DFT results

With r2SCAN+rVV10, we obtain for cesium bismuth hydride (Cs₄BiH) (C2/c) a minimum Cs–H interatomic distance of 3.12 Å and a minimum Cs–Bi interatomic distance of 3.84 Å.
With r2SCAN+U+rVV10, we obtain for Na2LiCrBr6 (R3) a minimum Cr–Br interatomic distance of 2.53 Å, a minimum Li–Br interatomic distance of 2.65 Å and a minimum Na–Br interatomic distance of 2.85 Å.
With r2SCAN+rVV10, we obtain for sodium bismuth tin chloride (NaBiSnCl₆) (P-31c) a minimum Bi–Cl interatomic distance of 2.72 Å, a minimum Na–Cl interatomic distance of 2.75 Å and a minimum Sn–Cl interatomic distance of 2.83 Å.
Calculations on barium silver chromium oxide (BaAgCr₂O₈) (P-1) with r2SCAN meta-GGA yield a minimum Cr–O interatomic distance of 1.62 Å, a minimum Ag–O interatomic distance of 2.14 Å and a minimum Ba–O interatomic distance of 2.86 Å.